First-principles data

Within DFT-PBEsol, a neutral native As interstitial in ordered AlP0.5As0.5 [R3m, No. 160] (28-atom cell, from the pure elements) is found to have a defect formation enthalpy ΔHf of 3.16 eV.

Within DFT (LDA), a neutral vacant Ge site in Ge2As2Te5 [P-3m1, No. 164] (36-atom cell, from the pure elements) (remark: doubtful) is found to have a defect formation enthalpy ΔHf of 0.35 eV.

Within DFT-PBE, a neutral Sn antisite on the Zr site in ZrSnTe [P4/nmm, No. 129] (24-atom cell, from the pure elements) is found to have a defect formation enthalpy ΔHf of 2.37 eV.

A neutral C vacancy (next to 5 Ta and 1 Zr) in ZrTa4C5 [C2/m] (30-atom cell, from the pure elements) was studied in MACE-MPA-0 (machine-learned potential), where its defect formation enthalpy ΔHf equals 0.65 eV.

Within optB88-vdW, a neutral vacant Bi site in rhombohedral bismuth ferrite (30-atom cell, from the pure elements) (remark: doubtful: it includes the strain energy of another functional's geometry) is found to have a defect formation enthalpy ΔHf of 3.69 eV.

Within DFT (LDA), a neutral Se antisite on the Pt site in SnPtS2Se2 [P3m1, No. 156] (24-atom cell, from the pure elements) (remark: doubtful: it includes the strain energy of another functional's geometry) is found to have a defect formation enthalpy ΔHf of 1.64 eV.

Within DFT-PBEsol, a neutral W vacancy in HfW2NbO8 [P2/m] (24-atom cell, from the pure elements) is found to have a defect formation enthalpy ΔHf of 0.73 eV.

A neutral vacant Cu site (site 4 of 4) in InCu7O4 [C2/m, No. 12] (24-atom cell, from the pure elements) was studied in RPBE (remark: doubtful: it includes the strain energy of another functional's geometry), where its defect formation enthalpy ΔHf equals -0.36 eV.

A neutral Ge antisite on the Si site in Si2GeO6 [C2, No. 5] (36-atom cell, from the pure elements) was studied in DFT-PBE, where its defect formation enthalpy ΔHf equals 3.63 eV.

A neutral vacant O site (site 5 of 6) in ordered Mg0.5Zn0.5O [Cm, No. 8] (24-atom cell, from the pure elements) was studied in DFT (LDA), where its defect formation enthalpy ΔHf equals 5.10 eV.

A neutral vacant Ti site in beta-titanium trichloride [P63/mcm, No. 193] (24-atom cell, Ti-rich) was studied in PBE+D3(BJ), where its defect formation enthalpy ΔHf equals 2.46 eV.

A neutral native Na interstitial in sodium bromide (NaBr) [R-3m, No. 166] (under +1.5% of biaxial strain in the (111) plane, 32-atom cell, Br-rich) was studied in PET-OMat-S+D3(BJ) (machine-learned potential), where its defect formation enthalpy ΔHf equals 4.72 eV.

A neutral C vacancy (site 2 of 3) in Hf3W3C5 [Cm] (33-atom cell, from the pure elements) was studied in MACE-MPA-0 (machine-learned potential), where its defect formation enthalpy ΔHf equals 1.23 eV.

A neutral vacant Ti site in ordered Zr0.5Ti0.5O2 [I-4m2, No. 119] (30-atom cell, from the pure elements) was studied in DFT-PBE, where its defect formation enthalpy ΔHf equals 14.90 eV.

Within DFT-PBE, a neutral Ga vacancy in A15 Mo3Ga [Pm-3n] (32-atom cell, Mo-rich) is found to have a defect formation enthalpy ΔHf of 2.73 eV.

Within DFT-PBE, a neutral Si interstitial in GeSi3 [C2/m] (32-atom cell, Ge-rich) (remark: doubtful: it includes the strain energy of another functional's geometry) is found to have a defect formation enthalpy ΔHf of 3.79 eV.